DFT results

We ran hybrid DFT (HSE06) on C18H10FeN6Ni in #58 and found that its calculated direct band gap is 3.38 eV and its calculated E_g (with SOC) is 3.28 eV.

When CaAl4 in #139 is calculated with DFT (r2SCAN), the mean atoms-in-molecules (AIM) charge on Ca is 1.38 e.

We ran DFT (r2SCAN) on Zr2AuIn in #123 and found that its nearest-neighbour bond length d(Au–In) is 3.07 Å and its nearest-neighbour Zr–Zr distance is 3.07 Å.

We ran r²SCAN+rVV10 on CeUPo4 in Imm2 and found that its heat of formation is -0.96 eV/atom.